{"formula": "Cu2NiPb", "sg": "Fm-3m", "xc": "r2SCAN+rVV10", "remark": "without LO-TO splitting", "ω_max(Γ) [cm⁻¹]": 178}